Within DFT (PBEsol), CoMoN2 (P63/mmc) is found to have a N(E) within ~0.2 eV of EF of 0.712 states/eV per atom, an electron spin polarization in an energy window around EF of -72.25 %, a G_Hill of 114.8 GPa, a polycrystalline Young's modulus (Hill) of 304.2 GPa, an elastic stiffness constant C11 of 526.6 GPa and an elastic stiffness constant C12 of 214.1 GPa.
BaSrCa3O5 (Cm) was studied in HSE06 hybrid DFT, where its calculated electronic band gap equals 4.55 eV.